DFT results

alpha-aluminum(III) oxide, N-F pair ($\mathrm{N_{O}}$–$\mathrm{F_{O}}$), charge -1, spin 1/2, about C1 symmetry, nucleus: O with 4 Al at 1.83 to 1.95 Å, 1.88 Å from the atom with the most spin by hybrid DFT (HSE06) (remark: this charge is never the stable one) -> principal ¹⁷O hyperfine value (smallest in size) -93.9 MHz, principal ¹⁷O hyperfine value (middle in size) -94.1 MHz, principal ¹⁷O hyperfine value (largest in size) -111 MHz, core-polarization part of the isotropic ¹⁷O hyperfine coupling 2.70 MHz
monoclinic zirconium(IV) oxide, Ta-Sr pair ($\mathrm{Ta_{Zr}}$–$\mathrm{Sr_{Zr}}$), charge 0, spin 1/2, about C1 symmetry, nucleus: O with 2 Zr at 2.04 to 2.10 Å, 1 O at 2.09 Å and 1 Sr at 2.38 Å, with the most spin by hybrid DFT (HSE06) (remark: this charge is never the stable one) -> principal ¹⁷O hyperfine value (smallest in size) 31.4 MHz, principal ¹⁷O hyperfine value (middle in size) 33.1 MHz, principal ¹⁷O hyperfine value (largest in size) -232 MHz, core-polarization part of the isotropic ¹⁷O hyperfine coupling 76.2 MHz
baddeleyite-type hafnium(IV) oxide, Li-Ti pair ($\mathrm{Li_{i}}$–$\mathrm{Ti_{Hf}}$), charge 0, spin 1/2, about C1 symmetry, nucleus: O with 1 Ti at 2.12 Å and 3 Hf at 2.13 to 2.22 Å, 2.12 Å from the atom with the most spin by hybrid DFT (HSE06) -> principal ¹⁷O hyperfine value (smallest in size) -1.71 MHz, principal ¹⁷O hyperfine value (middle in size) 3.34 MHz, principal ¹⁷O hyperfine value (largest in size) 4.21 MHz, core-polarization part of the isotropic ¹⁷O hyperfine coupling 0.49 MHz